DFT results

HSE06+D3(BJ) gives AlIn2GaP3As (space group Cm) (remark: doubtful: it includes the strain energy of another functional's geometry) an energy of mixing from In3GaP3As and Al3GaP3As in the Cm structure of -2.862 meV/atom.